As measured, unstrained ZnS (4H, P63mc) has a band gap of 3.85 eV. hybrid DFT (HSE06) gives 4H-ZnS (P63mc) (+0.5% uniaxial strain along [0001]) a theoretical VBM–CBM gap of 3.28 eV.
DFT (r2SCAN) predicts that Au2Ga2SeS3 (Cm) has a lowest ω_opt(Γ) (< 0 if imaginary) of 56.03 cm^-1.
optB86b-vdW predicts that MoWSe2Te2 (P3m1) has a theoretical minimum direct energy gap of 1.098 eV.
PET-OMat-S+D3(BJ) (machine-learned potential) gives trigonal S (P3_221) (sheared by +3.6% between the [1-100] and [11-20] axes) a lowest ω_opt(Γ) (< 0 if imaginary) of 41.59 cm^-1.
OFR2 gives cubic AgAlScZn (F-43m) a theoretical VBM–CBM gap of 0.00 eV.
B1WC predicts that tetragonal Cd4SSe2Te (P-4m2) (at p = 2 GPa) has a theoretical VBM–CBM gap of 1.33 eV.
MS1 gives tetragonal AgSe4SiTl (I-4) an electron effective mass m* of 0.19 m₀.
DFT-PBEsol predicts that rhombohedral GeSn9 (R3m) (+3% equibiaxial strain in (0001)) has a theoretical VBM–CBM gap of 0.00 eV.